First-principles data

According to PBEsol on r²SCAN+rVV10 geometries, a free-standing (001) slab of monoclinic (P21/c) Hf0.5Zr0.5O2 with 2 cation layers (Hf and Zr in alternate planes, with 2 × (O replaced by 2 F) on each face per 27 Å² cell) (remark: not checked against measurements) has a magnitude of the difference between its faces' vacuum levels of 0.07 eV.
At the PBEsol on r²SCAN+rVV10 geometries level, a freestanding (010)-oriented film of θ-phase Al2O3 (C2/m, 10 cation layers thick) (indexed on a 11.8 × 2.9 × 5.6 Å cell, with 6 H2O taken up on each face per 64 Å² cell) (remark: not checked against measurements; sensitive to the arrangement of H) shows a magnitude of the difference between its faces' vacuum levels of 0.00 eV.